Simulation summary

crystal	space group	system	method	remark	result
RuN3O3Br	P63mc	-	LAK	-	computed band gap 1.36 eV
tetragonal Ag3CuS2	I41/a	+0.8% biaxial strain parallel to (001)	DFT (PBEsol)	-	onset of strong absorption (10 per μm) 1.703 eV; reflectance at 589 nm 41.40 %; refractive index at 589 nm 4.156; refractive index at 193 nm 1.730; extinction coefficient at 193 nm 1.730
tetragonal Pt4Si	P4/nmm	-	MACE-MPA-0 (machine-learned potential)	-	shear modulus (Hill average) 60.46 GPa; Young's modulus (Hill average) 166.0 GPa; elastic constant C11 289.9 GPa; elastic constant C12 202.2 GPa; elastic constant C13 174.2 GPa; elastic constant C33 281.9 GPa
InAl5P3Sb3	P3m1	-0.8% biaxial strain in the (0001) plane	DFT (PBEsol)	-	volume 25.1 Å³/atom
Ni3Tl2SeS	R3m	-	MACE-MPA-0 (machine-learned potential)	-	volume 18.9 Å³/atom
rhombohedral Pb2CoTeO6	R-3	uniaxial ε_[0001] = +3.6%, ε⊥ = 0	HSE06 hybrid DFT	-	mean distance to the nearest neighbour 2.086 Å; shortest distance from Te to its first shell of neighbours 1.932 Å; longest distance from Te to its first shell of neighbours 1.932 Å
monoclinic HfNb2MoC4	C2/m	under uniaxial strain of +1.5% in the [001] direction	r2SCAN meta-GGA	-	lattice constant a 10.46 Å; lattice constant b 3.156 Å; lattice constant c 5.595 Å; density 9.286 g/cm³; mean distance to the nearest neighbour 2.214 Å; shortest distance from Nb to its first shell of neighbours 2.197 Å
Ti3InO	Cmcm	-	MACE-MPA-0 (machine-learned potential)	-	shear modulus (Hill average) 56.92 GPa; Young's modulus (Hill average) 148.7 GPa; Poisson's ratio (Hill average) 0.306; longitudinal speed of sound in a polycrystal 5.754 km/s; transverse speed of sound in a polycrystal 3.043 km/s; elastic Debye temperature 412.2 K
InSbF6	C2/m	+1.5% uniaxial strain along [100]	r2SCAN meta-GGA	doubtful	hole mass (harmonic mean over directions) 1.284 m_e
rhombohedral Mg3SnSeTe3	R3m	-	r2SCAN meta-GGA	-	formation energy -0.86 eV/atom
trigonal Ru3PtNi2	P3m1	-	SevenNet-l3i5 (machine-learned potential)	-	lowest optical phonon at the zone centre (negative if imaginary) 44.79 cm⁻¹
tetragonal ZrPd6Bi	P4/mmm	-	DFT (PBEsol)	-	volume 16.2 Å³/atom
NbV4Co	F-43m	-	PET-OMat-S (machine-learned potential)	-	bulk modulus 167 GPa
hexagonal La2ScAlO6	P-6m2	-	SevenNet-0 (machine-learned potential)	-	volume 17.8 Å³/atom
tetragonal Ta4RhIn	I422	-	HSE12s	-	computed band gap 0.00 eV
LiAg4Zn4	I4/mmm	-	DFT-LDA	-	density of states within about 0.2 eV of the Fermi level 0.260 states/eV per atom